1. monoclinic Hf4RhPd3 in Pm, nickel atom occupying a palladium lattice site (site 2 of 3), 1 out of 12: GGA-PBEsol density of electronic states g(E) within roughly 0.4 eV on either side of the Fermi level 0.764 states/eV per atom
2. tetragonal Ca4ZrPd5 in P4/mmm, (101) surface plane, 10.1 Å thick film: GGA-PBEsol WF 3.51 eV
3. Cu3FeS4 in I-42m: HSE06 largest atomic spin magnetic moment 3.520 μ_B
4. monoclinic YCrO4F in C2/m, nitrogen atom occupying an oxygen lattice site (site 1 of 3), 1 out of 16: r2SCAN+rVV10 calculated largest spacing between adjacent energy levels near the Fermi level 1.163 eV, calculated HOMO-LUMO energy gap ΔE_HL 1.163 eV
5. orthorhombic Cs2AgAs in Cmcm: HSE06 calculated largest spacing between adjacent energy levels near the Fermi level 1.656 eV, calculated HOMO-LUMO energy gap ΔE_HL 1.656 eV
6. ZrAgAl, thin film exposing the (100) face, ~11 Å thick: mBEEF calculated electronic band gap 0.00 eV
7. orthorhombic plutonium triiodide in Cmcm, freestanding sheet, 1 ML: LDA+U+SOC (remark: doubtful: differences from other cells or methods may come from unequal k-meshes, smearings or other settings) largest atomic spin magnetic moment 4.741 μ_B, maximum magnitude of the site-projected orbital moment 1.726 μ_B
8. hexagonal CaPt2 in P63/mmc, neutral calcium-on-platinum antisite defect (site 1 of 2), 36-atom host supercell: r²SCAN density of electronic states g(E) within roughly 0.4 eV on either side of the Fermi level 0.483 states/eV per atom
9. orthorhombic La2Co5B4 in Fmmm, ruthenium atom occupying a cobalt lattice site (site 1 of 3), 1 out of 15: HSE06 substitution energy -1.46 eV
10. tetragonal CuGa4Al in I4/mcm: GGA-PBEsol density of electronic states g(E) within roughly 0.4 eV on either side of the Fermi level 0.312 states/eV per atom
11. tetragonal VNiGa in I4mm, (110) surface plane, 11.3 Å thick film: LDA density of electronic states g(E) within roughly 0.2 eV on either side of the Fermi level 0.913 states/eV per atom
12. rhombohedral Sc4IrNi2Cu in R-3m, iron atom occupying a nickel lattice site, Fe doping level: 12.5%: TASK density of electronic states g(E) within roughly 0.4 eV on either side of the Fermi level 0.514 states/eV per atom
13. cubic Li2CdTl in F-43m, (110) surface plane, 9.5 Å thick film: GGA-PBEsol WF 3.98 eV
14. tetragonal RbTlClBr in P4/mmm, neutral interstitial bromine, 32-atom supercell, referenced to the pure elements: AM05 (remark: doubtful: it includes the strain energy of another functional's geometry) formation energy 0.35 eV
15. ZrTa2WC4 in I-4m2: r²SCAN cell parameter a 4.494 Å, lattice parameter c 8.954 Å
16. orthorhombic CoPtNi4 in Cmmm: EAM (force field) bulk modulus B 197 GPa
17. tetragonal ScHfIr2 in I4/mmm, (100) surface plane, 8.8 Å thick film: r2SCAN+D3(BJ) (remark: doubtful: it includes the strain energy of another functional's geometry) surface energy per unit area 2.34 J m-2
18. tetragonal Pt4GaSn in P4/mmm, cadmium atom occupying a gallium lattice site, 1 out of 4: HSE03 density of electronic states g(E) within roughly 0.4 eV on either side of the Fermi level 0.300 states/eV per atom
19. trigonal silicon carbide in P3m1, boron atom occupying a carbon lattice site (site 5 of 5), 1 out of 20: GGA-PBEsol (remark: doubtful) substitution energy 2.03 eV
20. YBiO3 in R-3, (0001) surface, 4.9 Å film: r²SCAN ionization energy 2.94 eV
21. orthorhombic LiMg2ScTe4 in Fmm2: PET-OMat-S (machine-learned potential) average volume per atom 34.3 Å³/atom
22. monoclinic Cs2BaI4 in C2/m, (010) surface plane, 10.2 Å thick film: SG4 (remark: doubtful: it includes the strain energy of another functional's geometry) surface energy per unit area 0.15 J m-2
23. TiRhAs, (110) film, about 8 Å thick (on the ordered crystal's own axes), with P for the outermost As: LDA ionization energy 4.30 eV
24. tetragonal NpSbTe in P4/nmm, neutral neptunium vacancy, 24-atom host supercell: GGA-PBEsol (remark: doubtful) total spin moment m_s of the cell 25.05 μ_B
25. tetragonal Fe2ZnAl in P4/mmm, silicon atom occupying an aluminum lattice site, 1 out of 8: GGA-PBEsol density of electronic states g(E) within roughly 0.4 eV on either side of the Fermi level 0.771 states/eV per atom, spin polarisation in the vicinity of the Fermi level -58.27 %, total spin moment m_s of the cell 31.35 μ_B, largest atomic spin magnetic moment 2.048 μ_B
26. FeB-type titanium monosilicide in Pnma, silver atom occupying a silicon lattice site, 1 out of 16: GGA-PBEsol density of electronic states g(E) within roughly 0.4 eV on either side of the Fermi level 0.503 states/eV per atom
27. rhombohedral BeCd3S2Te2 in R3m, (11-20) surface plane, 6.3 Å thick film: r²SCAN surface energy per unit area 0.33 J m-2
28. hexagonal Ti3Cu4Ge2 in P-62m, (10-10) surface plane, 21.2 Å thick film: HSE06 density of electronic states g(E) within roughly 0.2 eV on either side of the Fermi level 0.342 states/eV per atom
29. hexagonal Au2Sb in P63/mmc, silicon atom occupying an antimony lattice site, 1 out of 8: rMS-RPBEl density of electronic states g(E) within roughly 0.4 eV on either side of the Fermi level 0.364 states/eV per atom
30. tetragonal ordered HgSe0.5Te0.5 in P-4m2, (100) surface plane, 20.2 Å thick film: HISS+SOC electron affinity (EA) 4.85 eV
31. ScPd14Zn in P4/mmm, neutral Pd vacancy (site 3 of 5), 32-atom cell: optB88-vdW density of electronic states g(E) within roughly 0.4 eV on either side of the Fermi level 1.121 states/eV per atom
32. monoclinic Hf2Zr5NbN8 in P2/m, neutral niobium-on-zirconium antisite defect (site 2 of 2), 32-atom host supercell: GGA-PBEsol density of electronic states g(E) within roughly 0.4 eV on either side of the Fermi level 0.334 states/eV per atom